{"compound": "BaSiO3", "space_group": "P212121", "system": "Ga substituting for Si, 1 in 8", "method": "MS0", "net spin moment of the cell [μB]": 1, "largest spin moment on one atom [μB]": 0.653}
{"compound": "CaY3", "space_group": "P-6m2", "system": "Sr_Y center (next to 12 Y), 1 out of 27", "method": "r2SCAN", "substitution energy [eV]": 0.91}
{"compound": "AlCl3", "space_group": "R-3", "system": "V_Cl^0 center, 32 atoms per supercell", "method": "RS-DDH", "theoretical widest gap near the Fermi level [eV]": 3.422, "theoretical gap between filled and empty levels [eV]": 3.337, "net spin moment of the cell [μB]": 1, "largest spin moment on one atom [μB]": 0.115}
{"compound": "Zr4NbZn5(110) surface", "space_group": "P4/mmm", "system": "t_film = 7.1 Å", "method": "HSEsol", "density of states within about 0.2 eV of the Fermi level [states/eV per atom]": 0.753}